Simulation summary

When Mg2Ir2Al in Immm is calculated with DFT (r2SCAN), the room-temperature resistivity is 12.3 uOhm cm.
When InGaAl4N5As in Cm is calculated with DFT-LDA (remark: doubtful: it includes the strain energy of another functional's geometry), the enthalpy of mixing ΔH_mix from the Cm end members Ga2Al4N5As and In2Al4N5As is -12.55 meV atom⁻¹.